Simulation summary

LC-ωPBE-D3(BJ)/SMD//B3LYP-D4 run on aqueous reaction Si(NH2)2F-NHSiH3 + H2PO4⁻ (Si–N scission, SiN_x cluster model), extra explicit waters: 3, etchant: 1 M, mechanism: associative (remark: this method missed its lab check; no saddle was found, so a constrained structure stands in for it) finished: Gibbs energy ΔG of the Si–N bond-breaking transition state TS3 at 25 °C referenced to infinitely separated reactants = 17.4 kJ mol⁻¹
ωB97M-V/C-PCM//B3LYP-D4 run on the aqueous cleavage of the Si-O bond of SiF3-OSi(OH)3 (a cluster model of SiO2) by water, 1 further explicit water, in pure water, associative path (remark: this method missed its lab check; the vibrations don't confirm a saddle) finished: Gibbs free energy change at 25 °C from the isolated reactants to the third transition state (transfer of hydrogen) = 58.7 kJ mol⁻¹
r2SCAN-D4/SMD//B3LYP-D4 run on aqueous Si-N scission of Si(OH)F2-NHSiH3 (SiN cluster model) by 2 HF, 3 more waters included explicitly, 1 mol dm⁻³ etchant with its components already associated, proceeds associatively (remark: this method missed its lab check; no saddle was found, so a constrained structure stands in for it) finished: Gibbs energy ΔG of the Si–N bond-breaking transition state TS3 at 25 °C referenced to infinitely separated reactants = -9.1 kJ mol⁻¹
DLPNO-CCSD(T)/CBS//B3LYP-D4 plus ωB97M-V/SMD solvation run on the aqueous cleavage of the Si-P bond of SiF3-PH2 (a cluster model of phosphorus-doped silicon) by OH⁻, 3 further explicit waters, etchant at 1 mol/L, associative path (remark: this method missed its lab check; in ωB97M-V/SMD it lies below a neighboring minimum, so is no barrier from that side) finished: Gibbs free energy change at 25 °C from the isolated reactants to the third transition state (transfer of hydrogen) = -41.9 kJ mol⁻¹
DLPNO-CCSD(T)/CBS//B3LYP-D4 plus ωB97M-V/SMD solvation run on Si-O bond breaking by HF2⁻(aq) in SiO2 modeled as a Si(OH)2F-OSiH3 cluster, extra explicit waters: 2, etchant: 1 M, mechanism: associative (remark: this method missed its lab check; no saddle was found, so a constrained structure stands in for it) finished: Gibbs energy ΔG of the Si–O bond-breaking transition state TS3 at 25 °C referenced to infinitely separated reactants = 32.6 kJ mol⁻¹
PBE0-D3(BJ)/SMD//B3LYP-D4 run on Si–O scission in Si(OH)2F-OH(aq) by H3PO4 + H3O⁺, 3 more waters included explicitly, 1 mol dm⁻³ etchant with its components already associated, proceeds associatively (remark: this method missed its lab check) finished: Gibbs energy ΔG of the Si–O bond-breaking transition state TS3 at 25 °C referenced to infinitely separated reactants = 46.0 kJ mol⁻¹, Gibbs free energy of the product complex relative to the separated reactants at 25 °C = 15.7 kJ mol⁻¹
PBE0-D3(BJ)/SMD//B3LYP-D4 run on aqueous reaction between the NH2O⁻ anion and Si(OH)3-H that breaks the Si–H bond, extra explicit waters: 3, etchant: 1 M, mechanism: associative (remark: this method missed its lab check; in ωB97M-V/SMD it lies below a neighboring minimum, so is no barrier from that side) finished: Gibbs free energy change at 25 °C from the isolated reactants to the third transition state (transfer of hydrogen) = 5.2 kJ mol⁻¹
ωB97M-V/C-PCM//B3LYP-D4 run on aqueous etch step in which H2O, aided by the F⁻ ion, breaks the Si-O bond of the SiO2 model cluster Si(OSiH3)2F-OSiH3, extra explicit waters: 3, etchant: 1 M, mechanism: associative (remark: this method missed its lab check; in ωB97M-V/SMD it lies below a neighboring minimum, so is no barrier from that side) finished: ΔG(TS3, 2 H transfers) vs. separated reactants at 25 °C = 50.3 kJ mol⁻¹